Simulation summary

formula & case & functional & remark & segregation energy from the film center, negative if favorable [eV per Sc] \\
\hline
a free-standing (10-10) film of 6 cation layers cut from wurtzite (P63mc) GaN & 2×1 cell, bare, doped with 1 Sc for Ga per 33 Å² cell, dopants in the second cation layer & r2SCAN+rVV10 & this method missed its lab check & -0.038 \\
vacuum-separated Hf0.5Zr0.5O2 (100) slab containing 6 cation planes and constructed from the non-centrosymmetric orthorhombic structure (space group Pca2_1) & polar axis c, Hf and Zr in alternate planes, 1×2 cell, bare, doped with 2 Sc for Hf and 1 O vacancy per 51 Å² cell, dopants in the outermost cation layer at the face with the lower vacuum level before doping & one-shot HSE06 on r2SCAN+rVV10 orbitals and geometries & the same calculation in r2SCAN+rVV10 missed its lab check; the doped film is only metastable with the dopants in the middle; includes a rearrangement of a face with the dopants in the middle & -0.580 \\